Simulation summary

We ran r2SCAN+rVV10 on NaBeBr$_3$ (C2/c) and found that its ΔE$_f$ is -1.38 eV atom⁻¹.
When Ca$_2$LaPd$_2$ (R$\bar{3}$) is calculated with r2SCAN, the magnetic moment is 0.00 μ_B/atom.
We ran r2SCAN on RbGaSe$_2$ (C2/c) and found that its mass density is 4.02 g/cm^3 and its cohesive energy of the solid is 3.28 eV atom⁻¹.
We ran r2SCAN on KIn(CO$_3$)$_2$ (R$\bar{3}$) and found that its average volume per atom is 13.2 Å^3/atom.
We ran PBEsol, for the best-conducting or the mean polarisation on LiMgIn (Pmma) (wavelength: 250, thickness: 10) and found that its lowest plasmon energy ħω_p (highest-conductivity or averaged polarization) is 11.25 eV.
When zinc phosphorus triselenide (Zn$_2$P$_2$Se$_6$) (P$\bar{3}$1m) is calculated with r2SCAN+rVV10, the average in-plane m$_h$* is 0.42 m_e.
We ran phonons alone in r2SCAN, at 300 K on Pd$_2$ZnAl (P4/mmm) and found that its electron λ$_{mfp}$ (300 K, r2SCAN) is 11.1 nm.
We ran r2SCAN on KScP2O7 (R3) and found that its modulus of rigidity is 42.2 GPa and its Young's modulus (Y) is 99.4 GPa.
When Ba$_2$HfTe$_2$Se$_2$ (I4/mmm) is calculated with r2SCAN+rVV10, the ΔE$_f$ is -1.89 eV atom⁻¹.
When Ge$_2$AsSeCl$_3$ (Pm) is calculated with r2SCAN, the mass density is 3.17 g/cm^3, the decomposition energy (negative if stable) is 28 meV per atom and the cohesive energy of the solid is 3.09 eV atom⁻¹.
When ScIr$_2$In (Fm$\bar{3}$m) is calculated with r2SCAN, the ΔE$_f$ is -0.73 eV atom⁻¹.
We ran PBEsol+DMFT at 600 K on Li$_4$FeSb$_2$ (P4$_1$22) (double counting: following, kelvin: 600) and found that its magnetic-ion contribution to the states at the poorer edge of the DMFT gap (0 if there is no gap or a wide band sets it) is 44 %.
We ran r2SCAN+rVV10 on MoTeO5 (C2) and found that its calculated VBM–CBM gap is 2.47 eV.
When LiMnP (R-3m) is calculated with r2SCAN, the ΔE$_f$ is -0.74 eV atom⁻¹.
We ran r2SCAN+rVV10 on elpasolite dicesium sodium yttrium hexachloride and found that its frequency of the softest optical mode at the Brillouin-zone center is 24 1/cm, its highest phonon frequency at Γ with the non-analytical term correction is 314 1/cm and its mean polar phonon frequency is 75 1/cm.
When Hf$_3$TaN$_5$ (Cm) is calculated with r2SCAN, the magnetic moment is 0.00 μ_B/atom.